{"compound": "AlGa3P3As", "space_group": "Cm, no. 8", "method": "PBEsol", "formation energy from the elements [eV atom⁻¹]": -0.42}
{"compound": "CrTiCN", "space_group": "Cm, no. 8", "system": "sheared by +3.6% between the [001] and [010] axes", "method": "PBEsol", "net magnetization [μB/atom]": 0.00}